r2SCAN+U predicts that triclinic RbCu5V3O13 in P-1, No. 2 has an enthalpy of formation of -1.67 eV atom⁻¹.
r²SCAN gives hexagonal CrPtAl in P6_3/mmc, No. 194 a volume of 14.7 Å³ per atom.
HSE06 gives monoclinic CaLaAl3O7 in P2_1, No. 4 a calculated Eg of 6.02 eV.
Meep, on r2SCAN predicts that La2CuIn8 in P4/mmm has a contrast for dense lines and spaces on the mask of 93.2 % and a mask ΔBF between two pitches of 16.8 nm.
r²SCAN gives Zn2PtO4 in Imma a bulk modulus B of 171 GPa.
Meep, on r2SCAN+rVV10 gives Ba3BiO in Pm-3m a contrast for dense lines and spaces on the mask of 95.6 % and a mask ΔBF between two pitches of 12.6 nm.
Boltzmann equation in r2SCAN, with Sr's mass set to 137.3 gives Sr-åkermanite (Sr2MgSi2O7) (temperature: 300, mass of: Sr, mass: 137.3) a directionally averaged κL at 300 K from the r2SCAN phonon BTE with one element's mass altered of 2.50 W/mK, a largest eigenvalue of κ_lat (r2SCAN, phonon BTE, T = 300 K, one element's mass altered) of 2.79 W/mK, a κ_lat along the lowest-conductivity axis (T = 300 K, BTE, r²SCAN, mass of one atomic species changed) of 1.93 W/mK, a r2SCAN-BTE phonon thermal conductivity anisotropy factor (highest/lowest direction) at 300 K after changing the atomic mass of one element of 1.45, an isotopically pure average lattice thermal conductivity at 300 K (r2SCAN, BTE, one element's mass changed) of 2.53 W/mK and a mean phonon Γ/ω at 300 K (r2SCAN BTE, atomic mass of one species altered) of 3.04 %.
r2SCAN+rVV10 gives Ag2HgSnTe4 in I-4 a volume of 33.5 Å³ per atom.